DFT results

Task: estimate the r²SCAN+SOC result for Hf5NbPd4Al6 (space group Amm2) (remark: doubtful: it includes the strain energy of another functional's geometry).
Answer: formation energy referenced to the P-62m phases of Hf3Pd2Al3 and Nb3Pd2Al3 5.132 meV atom⁻¹